Computed values

With r2SCAN+rVV10, we obtain for a (11-20) film of ScInN2 (about 7 Å thick, with Y for the outermost Sc) an electron affinity of 2.79 eV.